Computed values

Formula  Symmetry  System  Functional  Result
Th2(CN2)N2  Immm  -  HSE06 hybrid DFT  calculated minimum vertical gap between the valence and conduction bands 3.15 eV
Hf$_{3}$HgB$_{4}$  No. 187  -  phonons alone in PBEsol, at 300 K, with spin-orbit coupling  phonon-limited electrical resistivity at 300 K including spin-orbit coupling 11.99 micro-ohm cm; electron mean free path λ at 300 K (with SOC) 16.8 nm
Os$_{2}$Be  No. 139  -  GGA-PBEsol  net magnetic moment μ 0.00 μB/atom
ZrMoP  P-62m  -  GGA-PBE  volume 16.0 A^3/atom
KBS$_{2}$  No. 167  -  r2SCAN+rVV10  calculated band gap 3.00 eV
RbBr$_{2}$  No. 12  -  r2SCAN meta-GGA  high-frequency dielectric constant ε$_{∞}$ 3.40
ScV$_{2}$B$_{4}$C  No. 166  -  r2SCAN meta-GGA  net magnetic moment μ 0.00 μB/atom
KOCN  Amm2  -  GGA-PBEsol  high-frequency dielectric constant ε$_{∞}$ 2.09; wavenumber of the lowest optical phonon at the Γ point 50 cm^-1; maximum zone-center phonon frequency with LO-TO splitting 2269 cm^-1
Rb$_{2}$NbO$_{3}$F  No. 8  -  HSE06 hybrid DFT  calculated band gap 3.29 eV
BiTaO$_{4}$  No. 88  -  r2SCAN meta-GGA  formation energy per atom -2.36 eV per atom
BaICl  No. 62  -  r2SCAN meta-GGA  volume 35.2 A^3/atom
KBaScF$_{6}$  No. 216  -  r2SCAN meta-GGA  mass density 3.93 g/cm3; E$_{coh}$ per atom 5.27 eV per atom
Cl2Cs3F4Rh  I4/m, tetragonal  -  r2SCAN+rVV10  net magnetic moment μ 0.00 μB/atom
CdZnGe$_{2}$As$_{4}$  No. 82  start: r²SCAN  derived from G0W0 from r2SCAN  distance of the one-shot GW band gap from 0.8 eV 0.18 eV
La$_{6}$Ge$_{3}$I$_{5}$  No. 12  -  r2SCAN+rVV10  mass density 5.52 g/cm3; signed distance to the hull of all other phases (positive above) -13 meV/atom; E$_{coh}$ per atom 4.65 eV per atom; density of states at the Fermi energy 0.23 per eV per atom
3R β-CuSCN  No. 160  temperature: 300, bands: hse06, carriers: holes, doping: 19  strained cells' stresses (r2SCAN)  longitudinal elastic stiffness given to AMSET 75 GPa
InNbS$_{2}$  No. 187  -  r2SCAN meta-GGA  formation energy per atom -1.04 eV per atom
Ba$_{4}$AgPbP  No. 123  -  GGA-PBEsol  mass density 5.98 g/cm3; density of states at the Fermi energy 0.46 per eV per atom
CaTeO$_{4}$  No. 60  -  r2SCAN meta-GGA  formation energy per atom -1.96 eV per atom
NaLiCd$_{2}$  No. 123  -  r2SCAN meta-GGA  mass density 4.91 g/cm3; E$_{coh}$ per atom 1.34 eV per atom; density of states at the Fermi energy 0.343 per eV per atom
NaDyTi$_{2}$O$_{6}$  No. 11  -  r2SCAN meta-GGA  formation energy per atom -3.35 eV per atom
Ba$_{3}$CrN$_{3}$  No. 176  wavelength: 633, thickness: 10  r2SCAN+rVV10, for the best-conducting or the mean polarisation  threshold energy for interband transitions to give ε″ = 1 (most conductive or averaged polarisation) 0.63 eV
KGaS$_{2}$  No. 15  -  HSE06 hybrid DFT  calculated band gap 4.24 eV
Ca$_{4}$Pt$_{3}$  No. 123  -  r2SCAN meta-GGA  solar absorptance of a flat surface 35 %; plasmonic figure of merit −ε′/ε″ at 633 nm 1.08; reflectance R at λ = 633 nm 72 %; T$_{vis}$ (daylight, 10 nm thick film) 42 %